Q: What does rev-vdW-DF2 give for the band of the O-H stretch of OH bonded to Si (one mode per cell) at the reacting site after the step O-H* + O-Ru(EtCp)* → (O)2Ru* + EtCpH (earlier: Ru(EtCp)(dmpd) binds at O-H and loses dmpd as Hdmpd; dmpd = 2,4-dimethylpentadienyl) on SiO2 (amorphous, surface OH: 4.1 nm⁻²) (1.5 nm² surface cell) (remark: one small patch, and a learned potential made the glass; the product may have lower forms)?
A: The average interatomic distance in the bonds that stretch is 0.972 Å.

Task: estimate the PBEsol on HSE06 geometries result for a Ca_Hf-Nb_Hf pair in m-HfO2 (charge 0, spin 1/2, about C1 symmetry, nucleus: Hf with 7 O at 2.04 to 2.22 Å, 2.21 Å from the atom with the most spin) (remark: this charge is never the stable one; the isotropic part lacks core polarization).
Answer: isotropic hyperfine coupling constant of ¹⁷⁷Hf -12.2 MHz and ¹⁷⁷Hf anisotropic hyperfine parameter b (A∥ = a + 2b) -0.40 MHz